DFT results

Calculations on Rb2Se (Pnma) with r²SCAN yield a r2SCAN-calculated gap in the absence of spin-orbit effects of 2.39 eV.

Calculations on ordered Cs₀.₅Rb₁.₅Te (P-4m2) with r²SCAN yield a r2SCAN-calculated gap in the absence of spin-orbit effects of 2.20 eV.

Calculations on NaPO2F2 (P-1) with r²SCAN yield a r2SCAN-calculated gap in the absence of spin-orbit effects of 6.10 eV.

Calculations on C18H18GeSn (P-1) with r²SCAN yield a r2SCAN-calculated gap in the absence of spin-orbit effects of 4.24 eV.

Calculations on Ba1 F6 Pt1 (R-3m) with r²SCAN yield a r2SCAN-calculated gap in the absence of spin-orbit effects of 3.11 eV.

Calculations on La1 Li1 O6 Ra1 Te1 (F-43m) with r²SCAN yield a r2SCAN-calculated gap in the absence of spin-orbit effects of 3.74 eV.

With r²SCAN, we obtain for AsOF (P21/c) a r2SCAN-calculated gap in the absence of spin-orbit effects of 4.53 eV.

With r²SCAN, we obtain for C₂₂H₂₀N₂O₃ (P1) a r2SCAN-calculated gap in the absence of spin-orbit effects of 2.06 eV.